Task: estimate the HSE06-D3(BJ)//r2SCAN+rVV10 result for the reaction O-H* + Hf(NEtMe)4 → O-Hf(NEtMe)3* + HNEtMe (Hf(NEtMe)4 = tetrakis(ethylmethylamido)hafnium) on OH-terminated amorphous HfO2 (6.7 OH nm⁻²) (1.19 nm² surface unit cell) (remark: not checked against measurements; crowded by its periodic images; one patch of a glass that a learned potential made).
Answer: reaction energy (from the separated reactants to the separated products) -2.55 eV